Relaxed structures from a DFT study of randomly placed Ta atoms on Al sites in NiAl (Pm-3m); 11.8 per 100 lattice sites, or 24% of the Al sites, begun with parallel moments

They can include metastable forms, forms that only their symmetry keeps from distorting, and reference structures, such as a clean host or a free molecule. Many lattices were held, and may come from another functional. Learned potentials proposed many of the starting structures, and made any amorphous part.

A periodic cell (81 Al, 106 Ni and 25 Ta atoms), relaxed in PBEsol with the lattice free:
212
Lattice="0.016 -11.6691 5.8318 2.929 -5.846 -11.6786 14.5175 2.891 2.9037" pbc="T T T"
Al 4.431 -7.261 -10.254
Ni 5.907 -8.796 -8.861
Ni 3.048 -8.769 -8.834
Ni 2.945 -5.851 -8.775
Ni 5.884 -5.806 -8.838
Ni 8.771 -5.82 -8.81
Ni 11.624 -5.81 -8.789
Al 4.472 -10.256 -7.404
Al 7.285 -10.245 -7.368
Ta 4.474 -7.323 -7.383
Al 7.364 -7.329 -7.4
Al 12.999 -7.275 -7.388
Al 7.303 -4.363 -7.407
Al 10.206 -4.364 -7.38
Al 4.353 -4.35 -7.353
Al 4.461 -13.175 -7.322
Al 10.182 -7.304 -7.337
Al 13.041 -4.363 -7.309
Al 15.965 -4.374 -7.258
Ni 5.913 -5.815 -6.082
Ni 5.871 -2.883 -6.083
Ni 3.025 -8.781 -5.974
Ni 14.292 -8.756 -6.044
Ni 2.945 -6.057 -6.024
Ni 8.763 -5.802 -5.982
Ni 8.754 -2.987 -5.973
Ni 2.991 -14.607 -5.867
Ni 3.137 -11.656 -5.924
Ni 5.875 -11.673 -5.867
Ni 8.698 -11.681 -5.87
Ni 11.684 -11.697 -5.897
Ni 5.907 -8.756 -5.881
Ni 8.77 -8.751 -5.868
Ni 11.617 -8.789 -5.925
Ni 14.381 -5.851 -5.913
Ni 11.581 -5.801 -5.883
Ni 2.955 -17.462 -5.8
Ni 5.869 -14.599 -5.844
Ni 11.579 -2.987 -5.817
Ni 14.486 -2.948 -5.818
Ta 15.997 -10.189 -4.468
Al 12.988 -7.279 -4.454
Al 15.93 -4.516 -4.486
Al 4.408 -16.013 -4.377
Al 7.325 -16.012 -4.411
Al 10.226 -16.027 -4.401
Al 13.122 -13.169 -4.436
Al 4.411 -13.122 -4.428
Al 7.278 -13.115 -4.407
Ta 10.206 -13.11 -4.417
Ta 4.416 -10.158 -4.404
Al 7.336 -10.188 -4.396
Al 10.227 -10.191 -4.399
Ta 15.933 -7.395 -4.399
Al 10.181 -7.279 -4.42
Ta 7.278 -7.174 -4.417
Ta 4.38 -4.378 -4.426
Ta 7.219 -4.363 -4.358
Al 10.116 -4.442 -4.366
Al 13.021 -4.398 -4.381
Ta 16.003 -1.507 -4.366
Ta 13.136 -10.197 -4.338
Al 4.403 -7.237 -4.34
Ta 1.62 -4.383 -4.29
Ta 7.177 -1.604 -4.343
Ta 10.127 -1.55 -4.346
Al 13.062 -1.497 -4.347
Ni 5.864 -14.555 -2.969
Ni 8.768 -14.568 -2.979
Ni 11.662 -14.583 -2.963
Ni 2.888 -14.536 -2.989
Ni 8.763 -11.657 -2.959
Ni 2.913 -11.606 -2.966
Ni 14.527 -3.011 -2.956
Ni 14.499 -14.596 -2.902
Ni 11.689 -11.759 -2.89
Ni 5.851 -11.646 -2.949
Ni 5.88 -8.72 -2.916
Ni 8.779 -8.713 -2.949
Ni 11.628 -8.675 -2.88
Ni 14.377 -5.871 -2.925
Ni 11.585 -5.841 -2.916
Ni 11.588 -2.997 -2.884
Ni 14.446 -11.829 -2.84
Ni 2.91 -8.781 -2.849
Ni 14.296 -8.56 -2.796
Ni 8.776 -5.874 -2.806
Ni 2.755 -2.706 -2.812
Ni 2.779 -6.082 -2.722
Ni 5.931 -5.901 -2.675
Ni 8.784 -3.031 -2.725
Ni 5.979 -3.084 -2.59
Ta 15.939 -10.17 -1.611
Al 10.201 -13.159 -1.473
Al 16.004 -13.168 -1.478
Ta 4.361 -13.094 -1.511
Al 7.347 -13.091 -1.517
Al 1.43 -10.23 -1.468
Al 7.304 -10.206 -1.471
Ta 10.212 -10.226 -1.47
Al 15.982 -7.295 -1.512
Ta 4.268 -4.463 -1.531
Ta 16.016 -4.474 -1.542
Al 13.148 -1.512 -1.457
Ta 4.431 -1.414 -1.504
Al 13.043 -13.183 -1.389
Al 4.4 -10.205 -1.45
Al 13.07 -10.23 -1.419
Al 1.396 -7.421 -1.386
Al 4.388 -7.394 -1.403
Al 7.343 -7.362 -1.383
Al 10.191 -7.302 -1.408
Al 12.979 -7.239 -1.378
Al 1.425 -4.384 -1.395
Al 10.224 -4.441 -1.372
Al 13.055 -4.406 -1.419
Al 7.34 -1.461 -1.431
Al 10.235 -1.488 -1.405
Al 1.429 -1.353 -1.399
Al 7.373 -4.492 -1.296
Ni 2.791 -14.38 -0.053
Ni 2.933 -2.865 -0.051
Ni 2.873 -11.653 -0.024
Ni 5.853 -11.664 -0.031
Ni 8.768 -11.692 -0.009
Ni 11.592 -11.702 0.041
Ni 14.56 -11.724 -0.045
Ni 2.901 -8.844 0.017
Ni 5.858 -8.798 0.024
Ni 8.778 -8.788 0.033
Ni 11.608 -8.777 0.046
Ni 14.473 -8.708 -0.036
Ni 2.88 -5.948 0
Ni 5.809 -5.921 0.016
Ni 14.482 -5.868 0.002
Ni 5.826 -2.967 0.008
Ni 2.954 0.05 0.015
Ni 8.739 -0.001 -0.003
Ni 11.697 -0.013 0.025
Ni 14.519 0.019 0.033
Ni 8.803 -5.921 0.089
Ni 11.61 -5.861 0.089
Ni 11.664 -2.962 0.053
Ni 14.546 -3.038 0.053
Ni 8.782 -2.948 0.061
Ni 5.804 0.026 0.065
Al 4.337 -13.153 1.429
Al 7.334 -10.259 1.43
Al 1.454 -10.231 1.45
Al 4.356 -10.232 1.412
Al 15.914 -10.172 1.361
Al 4.365 -7.362 1.425
Al 7.279 -4.455 1.431
Al 1.515 -4.39 1.409
Al 4.363 -4.437 1.386
Al 4.37 -1.464 1.436
Ta 7.287 -1.462 1.448
Al 10.142 1.476 1.42
Al 1.41 -13.052 1.455
Al 10.203 -10.238 1.498
Al 13.088 -10.244 1.45
Al 1.5 -7.399 1.46
Al 7.286 -7.352 1.461
Al 10.203 -7.36 1.486
Al 13.068 -7.32 1.479
Al 10.186 -4.423 1.479
Al 13.072 -4.445 1.511
Al 10.199 -1.456 1.465
Ta 13.098 -1.517 1.516
Ta 13.052 1.534 1.491
Ni 5.784 -11.601 2.799
Ni 0.175 -5.915 2.827
Ni 2.952 -5.897 2.839
Ni 5.8 -5.893 2.847
Ni 5.825 -2.986 2.837
Ni 11.651 -11.711 2.909
Ni 14.558 -11.664 2.91
Ni 2.895 -11.63 2.919
Ni 2.933 -8.803 2.881
Ni 5.817 -8.79 2.863
Ni 8.726 -8.788 2.922
Ni 11.664 -8.772 2.916
Ni 14.493 -8.747 2.895
Ni 8.725 -5.9 2.872
Ni 11.638 -5.918 2.913
Ni 14.509 -5.93 2.944
Ni 8.689 -2.969 2.866
Ni 11.577 -2.978 2.923
Ni 11.574 0.088 2.943
Ni 8.821 -11.665 2.971
Ni 14.574 -3.052 2.981
Ni 14.498 0.069 2.972
Al 4.37 -7.319 4.338
Al 7.251 -7.321 4.325
Al 10.167 -7.346 4.334
Al 10.152 -4.464 4.31
Ta 7.253 -4.431 4.332
Al 1.482 -10.194 4.382
Al 4.361 -10.182 4.357
Ta 7.251 -10.24 4.35
Al 10.227 -10.224 4.371
Al 13.091 -10.225 4.356
Al 13.077 -7.327 4.369
Al 13.049 -4.43 4.362
Ta 13.054 -1.514 4.425
Ni 8.715 -8.755 5.784
Ni 11.66 -8.761 5.79
Ni 5.817 -8.74 5.825
Ni 14.502 -8.708 5.835
Ni 11.601 -5.897 5.751
Ni 14.554 -5.89 5.805
Al 13.053 -7.249 7.308

A periodic cell (81 Al, 106 Ni and 25 Ta atoms), relaxed in PBEsol with the lattice free:
212
Lattice="-2.9022 5.8097 -11.6176 2.9675 -11.7071 -5.8686 -14.5305 -2.8628 0.0258" pbc="T T T"
Ta -4.332 -4.387 -16.108
Al -7.19 -7.441 -15.995
Al -4.226 -7.375 -15.977
Al -10.128 -7.331 -16.034
Al -13.073 -7.229 -16.001
Al -7.176 -4.419 -16.034
Al -1.4 -4.364 -16.001
Ni -11.439 -3.094 -14.771
Ni -8.638 -2.989 -14.725
Ni -8.679 -8.772 -14.567
Ni -11.617 -8.699 -14.563
Ni -8.593 -5.925 -14.641
Ni -5.718 -5.923 -14.589
Ni -11.6 -5.817 -14.628
Ni -2.871 -5.803 -14.554
Ni 0.045 -5.832 -14.569
Ni -5.781 -2.898 -14.595
Ni -2.889 -2.91 -14.578
Ni -14.486 -5.77 -14.508
Ni -14.509 -2.864 -14.457
Ta -1.41 -7.315 -13.155
Al -10.166 -10.185 -13.104
Al -13.042 -10.148 -13.12
Al -7.15 -7.379 -13.149
Al -4.309 -7.373 -13.144
Ta -10.108 -7.272 -13.107
Al -13.056 -7.235 -13.084
Ta -10.035 -4.372 -13.107
Al -7.219 -4.435 -13.117
Ta -4.347 -4.377 -13.101
Al -1.41 -4.353 -13.125
Ta -10.277 -1.525 -13.095
Ta -7.299 -1.516 -13.068
Al -1.444 -1.477 -13.079
Al -4.337 -1.442 -13.095
Al -7.236 1.427 -13.065
Ta -12.993 -4.307 -13.018
Al -13.099 -1.457 -12.954
Al -15.992 -1.449 -12.996
Al -10.1 1.449 -12.994
Al -4.357 1.391 -13.045
Ni -8.614 -8.795 -11.696
Ni -5.711 -8.83 -11.684
Ni -2.85 -8.805 -11.721
Ni -11.605 -8.718 -11.663
Ni -0.017 -8.739 -11.672
Ni -5.748 -5.904 -11.68
Ni 0.004 -5.853 -11.696
Ni -2.88 -5.84 -11.714
Ni -2.9 -2.918 -11.664
Ni -8.502 -6 -11.608
Ni -14.553 -5.808 -11.608
Ni -5.794 -2.919 -11.627
Ni -8.648 0.006 -11.596
Ni -5.796 -0.047 -11.6
Ni -2.906 -0.04 -11.603
Ni -11.68 0.116 -11.568
Ni -11.663 2.899 -11.566
Ni -5.792 2.874 -11.604
Ni -2.915 2.877 -11.598
Ni -11.58 -5.872 -11.51
Ni -14.613 -2.883 -11.54
Ni -8.638 -2.917 -11.465
Ni -14.553 0.027 -11.518
Ni -8.636 2.864 -11.532
Ni -14.633 2.999 -11.548
Ni -11.379 -3.108 -11.409
Al -7.167 -10.298 -10.187
Ta -4.318 -10.293 -10.225
Al -10.114 -10.169 -10.231
Al -13.093 -10.131 -10.209
Al -10.04 -7.39 -10.2
Al -7.11 -7.427 -10.22
Al -13.067 -7.297 -10.201
Al -4.27 -7.32 -10.239
Al -1.435 -7.276 -10.218
Al -9.902 -4.61 -10.187
Al -7.141 -4.432 -10.19
Al -4.32 -4.4 -10.195
Al -1.476 -4.423 -10.232
Al -4.324 -1.49 -10.173
Al -1.491 -1.494 -10.153
Al -10.1 -1.373 -10.184
Al -4.331 1.422 -10.163
Al -1.505 1.473 -10.164
Al -4.365 4.387 -10.169
Ta -12.978 -1.481 -10.072
Al -7.206 -1.44 -10.126
Al -7.221 1.399 -10.132
Al -16.039 1.533 -10.145
Al -13.145 1.525 -10.124
Al -10.166 1.457 -10.142
Ta -13.113 -4.387 -10.015
Ni -11.221 -3.15 -8.928
Ni -11.567 -8.765 -8.792
Ni -8.496 -6.021 -8.77
Ni -11.459 -5.938 -8.792
Ni -5.732 -5.893 -8.785
Ni -2.901 -5.841 -8.772
Ni 0.014 -5.847 -8.794
Ni -0.078 -3.08 -8.758
Ni -8.603 -2.918 -8.758
Ni -5.756 -2.942 -8.757
Ni -8.648 -11.64 -8.713
Ni -11.666 -11.504 -8.713
Ni -8.577 -8.833 -8.744
Ni -5.649 -8.761 -8.715
Ni 0.008 -8.669 -8.747
Ni -2.828 -8.615 -8.676
Ni -2.892 -2.964 -8.713
Ni -14.72 -2.722 -8.687
Ni -8.746 0.011 -8.664
Ni -5.716 -0.029 -8.72
Ni -2.88 -0.03 -8.69
Ni -14.6 0.08 -8.736
Ni -11.637 0.136 -8.687
Ni -8.674 2.837 -8.71
Ni -5.778 2.841 -8.72
Ni -2.95 2.947 -8.739
Al -10.056 -7.357 -7.352
Al -13.016 -7.32 -7.404
Al -7.175 -4.426 -7.37
Al -10.19 -13.058 -7.262
Al -7.111 -10.274 -7.305
Ta -4.176 -10.296 -7.284
Ta -10.108 -10.177 -7.284
Al -1.371 -10.188 -7.314
Al 1.489 -10.145 -7.301
Al -7.115 -7.395 -7.315
Al -4.306 -7.242 -7.286
Al -1.392 -7.221 -7.279
Al 1.469 -7.248 -7.301
Al -9.998 -4.515 -7.35
Al -4.344 -4.4 -7.304
Al -1.472 -4.442 -7.308
Ta -12.895 -4.195 -7.302
Ta -10.315 -1.591 -7.319
Al -4.322 -1.496 -7.275
Al -7.196 -1.445 -7.343
Al -7.22 1.409 -7.276
Al -4.345 1.421 -7.261
Ta -1.351 -1.49 -7.239
Al -13.217 -1.269 -7.239
Al -10.158 1.455 -7.231
Al -1.533 1.545 -7.238
Ni -8.567 -2.895 -6.072
Ni -11.58 -5.998 -6.044
Ni -8.554 -5.986 -6.03
Ni 0.161 -3.102 -6.012
Ni -5.675 -11.787 -5.866
Ni -8.683 -11.663 -5.86
Ni 0.153 -11.63 -5.866
Ni 2.933 -11.639 -5.852
Ni -5.657 -8.772 -5.893
Ni -2.839 -8.625 -5.863
Ni -5.801 -5.82 -5.857
Ni 0.062 -5.811 -5.851
Ni -5.835 -2.991 -5.868
Ni -8.722 -0.065 -5.876
Ni -11.615 -11.554 -5.82
Ni -8.635 -8.768 -5.843
Ni -11.555 -8.692 -5.825
Ni 0.052 -8.673 -5.826
Ni -2.893 -5.79 -5.816
Ni -2.929 -2.964 -5.842
Ni -5.767 -0.078 -5.824
Ni -2.888 0.017 -5.799
Ni -11.649 0.085 -5.761
Ni -14.642 0.162 -5.763
Ni -2.884 -11.841 -5.726
Ni -14.619 -2.67 -5.714
Ni -11.985 -2.498 -5.61
Al -7.133 -10.298 -4.508
Ta -10.263 -4.336 -4.487
Al -10.178 -10.154 -4.373
Al -12.98 -7.255 -4.356
Al -7.176 -7.29 -4.41
Al -4.324 -7.239 -4.41
Al -1.405 -7.234 -4.38
Al 1.496 -7.239 -4.368
Ta -13.074 -4.364 -4.422
Ta -7.45 -4.427 -4.375
Al -4.394 -4.382 -4.375
Ta -1.383 -4.333 -4.407
Al -7.263 -1.577 -4.419
Al -4.315 -1.521 -4.389
Al -1.425 -1.446 -4.367
Ta -10.049 -7.15 -4.296
Ta -10.141 -1.564 -4.349
Ta -4.416 1.474 -4.303
Al -1.523 1.556 -4.319
Al -13.244 -1.195 -4.221
Ni -5.853 -0.202 -3.036
Ni -5.805 -5.811 -2.906
Ni -2.884 -5.814 -2.935
Ni 0.019 -5.799 -2.916
Ni -5.795 -2.956 -2.912
Ni -2.91 -2.961 -2.878
Ni -14.577 -2.791 -2.862
Ni -11.812 -2.749 -2.883
Ni -2.868 0.051 -2.86
Ni 0.042 -2.996 -2.838
Ni -8.636 -0.146 -2.847
Ni -11.662 -5.802 -2.742
Ni -8.742 -2.951 -2.722
Ni -8.871 -5.625 -2.619
Ta -1.401 -1.475 -1.46
Al -13.1 -4.289 -1.399
Al -10.333 -4.24 -1.367
Al -7.243 -1.552 -1.402
Al -10.217 -1.43 -1.394
Ta -4.386 -1.418 -1.412

A periodic cell (81 Al, 106 Ni and 25 Ta atoms), relaxed in PBEsol with the lattice free:
212
Lattice="-0.0022 -5.9062 11.6181 -8.662 8.8942 5.8281 -11.5207 -8.8693 -2.9071" pbc="T T T"
Al -10.104 -7.471 -1.427
Ni -11.605 -8.928 -0.026
Ni -11.683 -6.093 -0.013
Ni -8.555 -6.064 0.003
Ni -5.789 -2.972 -0.02
Ni -8.635 -2.822 0.018
Ni -14.467 -5.729 0.089
Al -13.142 -7.522 1.402
Al -10.126 -7.465 1.375
Al -7.219 -4.424 1.404
Al -4.384 -4.432 1.447
Al -4.36 -1.561 1.447
Al -7.139 -1.461 1.449
Al -12.986 -1.349 1.447
Ta -1.671 1.385 1.417
Ta -10.071 -4.48 1.495
Al -15.855 -4.268 1.482
Al -12.937 -4.267 1.46
Al -1.486 -1.519 1.465
Al -10.041 -1.367 1.454
Ta -4.293 1.456 1.489
Ni -11.745 -6.031 2.606
Ni -8.508 -6.15 2.688
Ni -11.625 -8.886 2.821
Ni -14.414 -5.725 2.805
Ni -8.612 -2.781 2.83
Ni -11.531 -11.731 2.94
Ni -8.634 -8.837 2.853
Ni -5.808 -5.963 2.862
Ni -5.827 -2.997 2.934
Ni -2.936 -3.031 2.921
Ni -14.39 -2.854 2.921
Ni -17.311 -2.849 2.949
Ni -11.521 -2.745 2.86
Ni -17.287 0.015 2.893
Ni -14.435 0.005 2.93
Ni -8.504 0.026 2.893
Ni -11.53 0.053 2.914
Ni -8.531 2.876 2.936
Ni -5.706 -0.162 3.025
Ni -2.996 -0.242 2.999
Ni -5.71 3.116 2.996
Ta -10.171 -7.296 4.298
Ta -7.35 -4.519 4.3
Al -12.927 -4.368 4.331
Ta -10.14 -4.435 4.256
Al -1.465 -1.583 4.338
Al -10.052 -1.415 4.342
Ta -12.993 1.503 4.344
Ta -10.132 4.42 4.315
Al -12.983 -10.336 4.361
Al -10.114 -10.229 4.361
Al -7.224 -7.433 4.379
Ta -12.986 -7.326 4.372
Al -4.398 -4.482 4.376
Ta -15.817 -4.349 4.385
Al -4.386 -1.638 4.436
Al -12.953 -1.452 4.378
Al -7.206 -1.489 4.411
Al -18.764 -1.426 4.364
Al -15.842 -1.432 4.388
Al -15.875 1.447 4.354
Al -10.037 1.446 4.375
Al -7.12 1.455 4.38
Al -4.334 1.461 4.35
Al -13.009 4.45 4.367
Ta -7.203 4.497 4.396
Ni -11.537 -11.774 5.75
Ni -5.836 -5.917 5.843
Ni -5.843 -3.056 5.816
Ni -2.912 -3.01 5.838
Ni -11.485 -2.894 5.829
Ni -8.656 -2.879 5.822
Ni -2.916 -0.197 5.771
Ni -17.28 -0.02 5.815
Ni -14.372 -0.022 5.797
Ni -11.548 0.008 5.818
Ni -8.606 0.025 5.849
Ni -5.702 -0.022 5.842
Ni -8.6 2.903 5.804
Ni -14.419 2.984 5.803
Ni -5.688 2.965 5.822
Ni -11.533 5.904 5.815
Ni -8.728 6.011 5.775
Ni -14.319 -8.965 5.859
Ni -11.558 -8.871 5.883
Ni -8.725 -8.819 5.86
Ni -8.652 -6.017 5.947
Ni -14.363 -5.707 5.939
Ni -17.294 -2.868 5.864
Ni -14.4 -2.903 5.859
Ni -11.588 3.01 5.863
Ni -11.586 -5.813 5.979
Al -15.791 -7.377 7.242
Al -4.347 -7.39 7.236
Al -15.773 1.387 7.216
Ta -4.147 1.452 7.239
Al -12.899 -10.361 7.314
Al -10.109 -10.344 7.331
Al -12.971 -7.359 7.307
Al -10.128 -7.381 7.306
Al -7.216 -7.432 7.28
Al -10.052 -4.412 7.265
Al -7.23 -4.441 7.288
Al -4.355 -4.444 7.272
Al -1.464 -4.436 7.256
Al -12.967 -4.305 7.322
Al -7.174 -1.466 7.262
Al -4.331 -1.542 7.282
Al -18.753 -1.409 7.279
Al -15.835 -1.427 7.279
Al -12.971 -1.445 7.299
Ta -10.067 -1.439 7.292
Al -12.974 1.484 7.29
Al -10.103 1.518 7.252
Al -7.141 1.506 7.289
Ta -10.081 4.461 7.317
Al -7.187 4.471 7.295
Al -15.852 -4.336 7.354
Ni -5.795 -8.919 8.665
Ni -14.368 -8.844 8.705
Ni -17.242 -5.982 8.741
Ni -5.764 -5.954 8.705
Ni -14.411 -5.879 8.74
Ni -8.64 -5.913 8.722
Ni -2.927 -5.923 8.686
Ni -11.538 -5.836 8.745
Ni -8.648 -2.958 8.739
Ni -5.777 -2.954 8.735
Ni -2.883 -2.97 8.726
Ni -14.395 0.01 8.743
Ni -11.542 0.024 8.736
Ni -5.712 0.023 8.678
Ni -8.677 0.055 8.735
Ni -11.607 3.029 8.745
Ni -11.545 -11.963 8.784
Ni -8.656 -11.863 8.751
Ni -8.701 -8.854 8.773
Ni -11.5 -8.791 8.797
Ni -11.499 -2.95 8.75
Ni -17.301 -2.76 8.758
Ni -14.424 -2.845 8.786
Ni -8.643 2.986 8.77
Ni -5.669 2.98 8.764
Ni -8.631 5.957 8.762
Al -4.34 -7.507 10.061
Al -7.218 -7.419 10.111
Al -7.181 -4.448 10.148
Al -1.477 -4.445 10.131
Al -4.317 -1.404 10.115
Ta -12.966 -10.274 10.238
Al -7.218 -10.341 10.187
Al -15.806 -7.385 10.151
Al -12.971 -7.32 10.171
Al -10.076 -7.307 10.181
Ta -18.727 -4.383 10.16
Al -15.888 -4.367 10.171
Ta -13.001 -4.396 10.197
Al -10.041 -4.421 10.183
Ta -4.335 -4.449 10.209
Al -10.118 -1.484 10.222
Al -15.876 -1.359 10.206
Al -12.952 -1.439 10.189
Ta -7.227 -1.434 10.165
Al -13.046 1.512 10.194
Ta -10.136 1.523 10.154
Al -7.167 1.505 10.168
Al -10.115 4.469 10.234
Ta -7.196 4.475 10.228
Ta -10.077 -10.378 10.3
Ni -5.733 -6.118 11.477
Ni -2.963 -6.126 11.511
Ni -14.408 -8.762 11.644
Ni -17.259 -5.951 11.59
Ni -14.465 -5.891 11.606
Ni -8.541 -5.889 11.6
Ni -0.054 -5.893 11.589
Ni -11.514 -5.846 11.613
Ni -8.568 -2.976 11.626
Ni -14.445 -2.872 11.616
Ni -17.328 -2.808 11.609
Ni -5.711 -2.748 11.554
Ni -2.928 -2.736 11.561
Ni -11.573 0.036 11.635
Ni -8.673 0.051 11.587
Ni -5.747 0.054 11.609
Ni -11.589 3.006 11.63
Ni -11.513 -8.654 11.665
Ni -11.513 -3.011 11.684
Ni -14.407 0.005 11.66
Ni -8.679 2.917 11.66
Ta -6.941 -4.435 13.049
Al -10.031 -1.482 13.049
Al -15.87 -7.342 13.1
Al -9.992 -4.456 13.073
Ta -18.732 -4.412 13.053
Al -15.858 -4.392 13.054
Al -13.018 -4.43 13.077
Ta -12.971 -1.496 13.11
Al -15.924 -1.428 13.104
Al -7.199 -1.421 13.093
Al -4.346 -1.378 13.093
Al -10.136 1.505 13.063
Al -7.214 1.477 13.062
Ni -11.464 -3.049 14.489
Ni -14.493 -2.919 14.543
Ni -11.514 0.041 14.476
Ni -5.788 0.087 14.54
Ni -8.675 2.962 14.481
Ni -8.671 0.069 14.552
Al -10.115 1.513 15.938
Al -7.23 1.545 15.978
